Computed values

CuMgYZn (space group F-43m, No. 216) / r2SCAN / density of electronic states at εF 0.44 per eV per atom
ScZr₂ (space group Cmcm, No. 63) / r2SCAN / density of electronic states at εF 0.82 per eV per atom
Zr9Co2P4 (space group P4/mbm) / r2SCAN / density of electronic states at εF 0.58 per eV per atom
Pt6Cu5Al (space group Cmmm) / r2SCAN / density of electronic states at εF 0.40 per eV per atom
As₂Co₂Y (space group I4/mmm, No. 139) / r2SCAN / density of electronic states at εF 0.33 per eV per atom
Al₉Co₄Ti₁₁ (space group Cmmm, No. 65) / r2SCAN / density of electronic states at εF 0.48 per eV per atom
Cr3GeN (space group P-4m2) / r2SCAN / density of electronic states at εF 0.66 per eV per atom
Nb₂RuZr₂ (space group I4/mmm, No. 139) / r2SCAN / density of electronic states at εF 0.93 per eV per atom